DFT results

wadsleyite (Mg2SiO4) in Imma by GGA-PBEsol (remark: doubtful) => directional harmonic mean hole mass ⟨1/mh*⟩⁻¹ 2.284 m_0
SnPb3TeSSe2 in C2/m, No. 12 by r²SCAN (remark: doubtful) => directional harmonic mean hole mass ⟨1/mh*⟩⁻¹ 0.160 m_0